Formula	Symmetry	Case	Functional	Remark	Result
an isolated pair of neutral Fe and Kr atoms	-	lowest electronic state found, relative to the separate atoms	scalar-relativistic r2SCAN	not checked against measurements	interaction energy at a separation of 0.6 Å 858.9 eV; interaction energy at a separation of 0.7 Å 505.4 eV; interaction energy at a separation of 0.8 Å 300.9 eV; interaction energy at a separation of 0.9 Å 180.2 eV; interaction energy at a separation of 1 Å 113.0 eV; interaction energy at a separation of 1.1 Å 71.96 eV
C dangling bond back-bonded to three Si atoms near the Al2O3/4H-SiC(0001) interface	-	1.0 Å into the 4H-SiC from interface 2, the C face, (000-1), of 4H-SiC against Al2O3, total charge +1, reaction: C-H → bare C + H in a nearby bond	r2SCAN	one path at one site in one model; the same calculation in HSE06 missed its lab check	energy of the transition state relative to the neutral passivated site alone and a hole at the valence edge of 4H-SiC 2.97 eV
cubic iridium (Ir)	Fm-3m	S in an interstitial position (S_i), most stable site, S next to 6 Ir	r2SCAN	rough, from a coarse k-mesh	relaxation volume 19.4 Å^3
cubic cobalt disilicide (CoSi2)	Fm-3m	neutral vacant Si site (Va_Si), rich limits set by the pure elements or spontaneous vacancies, ignoring other compounds	r2SCAN	not checked against measurements	energy of formation at Co-rich chemical potentials 1.73 eV; energy of formation at Si-rich chemical potentials 2.34 eV
amorphous In-Ga-Zn oxide (In:Ga:Zn = 2:1:1)	-	O atom (bonded to 3 In at 2.02 to 2.12 Å), defect-free, quenched sample 6	r2SCAN	such values missed their lab check; a learned potential made the glass	C_Q(¹⁷O) 3.06 MHz; η (EFG) 0.56
amorphous InGaZnO4 of low density (5.24 g/cm³)	-	O atom (bonded to 1 In, 1 Ga and 1 Zn; 1.90 Å from the defect) at interstitial H (charge -1; as a hydroxyl; nearest metals Zn at 2.4 Å, Zn at 2.5 Å, Zn at 2.6 Å, In at 3.1 Å and Ga at 3.3 Å)	r2SCAN	not checked against measurements; a learned potential made the glass; metals trap two of the electrons, and in HSE06 such forms are almost never as stable as charge +1; includes a lasting rearrangement of the glass; without the cell's charged background, about 0.2 eV higher per unit of positive charge; with the core hole its sign may differ	ΔEB(O 1s, initial state) with respect to the pristine-film O average -0.25 eV; initial-state oxygen 1s core-electron binding energy minus that of the same atom without the defect 0.37 eV
clean a-HfO2 slab	-	reaction Hf(NMe2)4 → Hf(NMe2)3* + NMe2* (dissociative adsorption), 1.19 nm² cell	r2SCAN+rVV10	one patch of a glass that a learned potential made; the saddle covers only a later part of the step; the saddle may be that of another motion	saddle-point distance R(Hf···O) of the bond formed in the reaction 1.99 angstrom; saddle-point distance R(N···Hf) of the bond formed in the reaction 2.11 angstrom; TS bond length of the scissile Hf-N bond 3.40 angstrom
GaCl3 on clean Ru(0001)	-	coverage 0.99 per nm², reacted: split into GaCl (on Ru) and 2 × Cl (on Ru), 2 Ga-Cl bonds opened	vdW-DF2	the same calculation in r2SCAN+rVV10 missed its lab check; counts from the monomer, though the vapour can be largely dimers; other products may be lower	energy change on reactive adsorption of the gas-phase molecule (negative if exothermic) -3.09 eV
SiH2I2 adsorbed on the hydroxylated (0001) surface of α-Al2O3, with 15.3 bridging OH groups per nm²	-	coverage 0.73 per nm², intact	RPBE-D3//r2SCAN+rVV10	not checked against measurements	binding energy to the surface (negative if bound) -0.70 eV
amorphous Ga-Zn oxide (Ga:Zn = 1:1)	-	O atom (bonded to 4 Zn; 3.24 Å from the defect) at an O vacancy holding two H (charge 0; as two H on metals; the missing O was bonded to 2 Ga and 1 Zn; nearest metals Ga at 1.8 Å, Zn at 1.9 Å, Ga at 2.2 Å, Zn at 3.2 Å and Ga at 3.2 Å)	HSE06 on r2SCAN geometries	such values missed their lab check; a learned potential made the glass	C_Q(¹⁷O) 3.09 MHz
OH-terminated amorphous SiO2 (4.1 OH nm⁻²)	-	Ga atom (in C2H5Ga; bonded to C, and to 2 O of the surface) of the adsorbed product of the step O-H* + O-GaEt2* → (O)2GaEt* + C2H6 (earlier: GaEt3 binds at O-H and loses Et as C2H6), coverage 0.69 per nm²	r2SCAN ΔSCF on r2SCAN+rVV10 geometries	not checked against measurements; one small patch, and a learned potential made the glass; the surface is metastable, as it has a lower form; the product may have lower forms	core-level Ga 2p3/2 binding-energy shift (relative to Ga bonded to 3 C in gaseous GaEt3) 1.55 eV; initial-state part of the Ga 2p3/2 shift (relative to Ga bonded to 3 C in gaseous GaEt3) 1.61 eV; final-state (screening) part of the Ga 2p3/2 shift (relative to Ga bonded to 3 C in gaseous GaEt3) -0.06 eV
gas-phase dissociative ionization e⁻ + TaCl3(OMe) → TaCl2(OMe) + Cl⁺ + 2 e⁻	-	-	PBE0-D3(BJ)//ωB97X-D3(BJ)	not checked against measurements	0 K thermochemical threshold energy 17.32 eV
Ga2O3 in the amorphous phase	-	Ga atom (with a share of the trapped electrons; neighbours O at 1.85, 1.93, 2.04 and 2.12 Å; nearest metal Ga at 2.48 Å; 2.69 Å from the defect) at interstitial H (charge -1; as a hydroxyl; nearest metals Ga at 2.4 Å, Ga at 2.7 Å, Ga at 3.6 Å, Ga at 3.7 Å and Ga at 3.7 Å)	HSE06 ΔSCF on r2SCAN geometries	not checked against measurements; a learned potential made the glass; metals trap two of the electrons, and in HSE06 such forms are almost never as stable as charge +1; without the cell's charged background, about 0.2 eV higher per unit of positive charge	EB(Ga 2p) − ⟨EB(Ga 2p, defect-free film)⟩ -0.67 eV
e + GaH3(THF) → GaH2(THF) + H⁻ (dissociative attachment, gas phase)	-	thf: tetrahydrofuran	PBE0-D3(BJ)//ωB97X-D3(BJ)	not checked against measurements	0 K thermochemical threshold energy 2.81 eV
Ge in place of one Al atom 4.9 Å below the Al/Sc-terminated Al3Sc(111) surface	-	-	r2SCAN+rVV10 on rescaled rev-vdW-DF2 geometries	the same calculation in rev-vdW-DF2 missed its lab check on pure metals	substitution energy of Ge for Al relative to bulk Ge and bulk Al 0.04 eV
freestanding (110)-oriented rutile SnO2 (P42/mnm) film 4 cation layers thick	-	at +2% biaxial strain, bare	r2SCAN+rVV10	the same calculation in HSE06 missed its lab check; the k-mesh can miss a band edge	ionisation energy from the bulk band edge (mean of both faces) 8.06 eV
interstitial N at the coincidence interface of B20 CoSi(001) with Ti(0001)	-	one solute atom per 1.15 nm², matched at 6:15 surface cells, rotated by 0°, Ti strained by 3.4% and -0.5%	r2SCAN	not checked against measurements; an idealized interface, with no sites tried inside the Ti; the partner has distorted; the host has moments that may be an artifact; the interface was relaxed in a higher electronic state; the conductor would break within itself first	free-surface segregation energy from an interstitial site in bulk CoSi (negative if bound) (solute on the Ti fracture surface) -6.36 eV
NH2/NH-terminated amorphous Si3N4 (4.3 NH2/nm², 4.3 NH/nm²)	-	reaction N-H* + HfI4 → N-HfI3* + HI, 1.16 nm² cell, gas at 10 Pa	transition-state theory on optB88-vdW//r2SCAN+rVV10	not checked against measurements; its edge-sharing tetrahedra may be unusually reactive; one patch of a glass that a learned potential made; other bonds change too; the adsorbed by-product has given its proton to another atom; the slab has a lower form	Arrhenius-form activation energy for release of the gaseous product from the surface at 250 °C 0.81 eV; log10 of the first-order rate constant for desorption of the gaseous product in s⁻¹ at 250 °C 8.1
zinc-blende SiGe	F-43m	interstitial Br, an ordered alloy, in the lowest form on its migration path	HSE06	a rival form or path lies close; not checked against measurements	lowest of the three principal elastic dipole components, charge -1, Fermi level pinned to the VBM (positive = lattice dilation) 4.8 eV; intermediate principal value of the elastic dipole tensor (positive = expansive) for charge state -1, Fermi level at the VBM 7.6 eV; most positive principal value of the elastic dipole tensor for charge state -1, Fermi level pinned at the VBM (positive for an expansive defect) 25.1 eV
an O vacancy with added H near the interface of SiO2 on the polar faces of GaN	-	0.7 Å into the amorphous SiO2 from interface 1, the Ga face, (0001), of GaN against SiO2	HSE06	one site in one model; not checked against measurements	hydrogen binding energy (positive when bound, relative to the free atom) for a charge-conserving reaction at q = +1 3.71 eV; hydrogen binding energy (positive when bound, relative to the free atom) for a charge-conserving reaction at q = 0 2.39 eV; binding energy relative to an isolated H atom with the Fermi level at midgap of GaN (positive = bound) 3.29 eV
H-transfer step from adsorbed CHNH2 to the Mo(111) surface, CHNH2* → CNH2* + H*	-	-	rev-vdW-DF2	this method missed its lab check	barrier height from the adsorbed reactant to the transition state 0.20 eV
SiO2/Si(001)	-	Si atom (bonded to 1 S at 2.12 Å and 3 Si at 2.33 to 2.40 Å; bonded to the added S; 0.8 Å into the Si from the interface) at a Si dangling bond (backed by three Si, a model of the Pb1 centre) with added SH (charge 0; 0.4 Å into the amorphous SiO2 from the interface) in a stack	PBEsol ΔSCF on HSE06 geometries	atoms' shifts narrowly missed their lab check; one small model of the interface; the frozen core made Si's shifts 12% too large in test molecules	Si 2p core-level shift relative to the mean binding energy inside defect-free Si 0.41 eV; initial-state Si 2p CLS vs. the mean line of the defect-free Si interior 0.14 eV; Si 2p XPS shift, screening part (ref. average peak position inside defect-free silicon) 0.27 eV
the gas-phase dissociative electron attachment e⁻ + GeH2MeCl → GeH2Cl⁻ + CH3	-	-	PBE0-D3(BJ)//ωB97X-D3(BJ)	not checked against measurements	0 K thermochemical threshold energy 1.06 eV
one Ti atom on free-standing monolayer 1T-HfS2 with one S vacancy in the upper face	-	-	RPBE on r2SCAN+rVV10 geometries	not checked against measurements; may not be converged	through-sheet diffusion barrier from above, starting at the landing site 1.88 eV; penetration barrier from below, relative to the landing site 2.45 eV
amorphous multicomponent oxide with In, Ga and Zn cations in a mole ratio of 5:1:3	-	O atom (bonded to 1 In and 3 Zn; to 2 In and 2 Zn without the defect; 3.04 Å from the defect) at interstitial H (charge -1; as a hydroxyl; nearest metals Zn at 2.4 Å, In at 2.5 Å, In at 2.6 Å, In at 2.9 Å and In at 3.1 Å)	HSE06 on r2SCAN geometries	such values missed their lab check; a learned potential made the glass; it may ionize in a larger cell; metals trap two of the electrons, and in HSE06 such forms are almost never as stable as charge +1; includes a lasting rearrangement of the glass	C_Q(¹⁷O) 2.32 MHz
diamond-cubic germanium	Fd-3m	substitutional S complexed with O in an interstitial position (S_Ge–O_i), at the measured lattice, charge 0, C1 symmetry, local vibrational mode: the 2nd highest of 4	r2SCAN	-	kinetic energy distribution (KED) fraction for the O atom in the defect 0.60; kinetic energy distribution (KED) fraction for one germanium atom 1.75 Å from the defect's oxygen 0.20; kinetic energy distribution (KED) fraction for one germanium atom 1.80 Å from the defect's oxygen 0.18; angle between ⟨111⟩ and the displacement of the defect O atom 11 degrees
CuAl2	I4/mcm	randomly placed interstitial N atoms, 2.9 per 100 lattice sites, atoms at rest, averaged over directions	r2SCAN + Kubo-Greenwood on PBEsol geometries	not checked against measurements	residual electrical resistivity 27.5 μΩ-cm; ratio of residual resistivity ρ0 to defect content 9.6 μΩ cm per % of sites
bare Cu(111) surface	-	reaction C6H6N* + H2 → aniline + H* at a full inhibitor layer of aniline (bound by aniline → C6H6N* + ½ H2; 5.4 per nm²), 1.48 nm² cell, gas at 10 Pa	transition-state theory on r2SCAN+rVV10	this method missed its lab check on layers' densities and losses	Arrhenius-form activation energy for release of the gaseous product from the surface at 250 °C 0.84 eV; log10 of the prefactor of desorption of the gaseous product in s⁻¹ at 250 °C 18.5; log10 of the first-order rate constant for desorption of the gaseous product in s⁻¹ at 250 °C 10.4
antiparallel SnSe2 homobilayer with the stacking sequence AbC AcB	-	at +4% biaxial strain, sites lettered from the bottom, anions in capitals	optB86b-vdW	not checked against measurements	computed band-gap energy 0.49 eV
CH2NH2* → CH2NH* + H* on the Si-terminated C54-TiSi2(111) surface	-	-	RPBE//rev-vdW-DF2	not checked against measurements	ΔE_rxn (species adsorbed separately) -0.04 eV
B2H6 adsorbed on Si(100)-(2×1) with one NH2 and one H per dimer, all NH2 on the same side of the row	-	coverage 0.85 per nm², intact	r2SCAN+rVV10	not checked against measurements	binding energy to the surface (negative if bound) -0.23 eV
C2/m β-Ga2O3 with 8.33% Ce-for-Ga substitution (3.2×10²¹ dopants per cm³)	-	periodic array of neutral dopants, site beside 6 O, at the undoped r2SCAN lattice, no spin-orbit coupling	r2SCAN	the same calculation in HSE06 missed its lab check; dopant states pin the Fermi level, so the carrier count is an estimate	EF − E_VBM 3.919 eV; shift of the absorption edge to higher energy 0.958 eV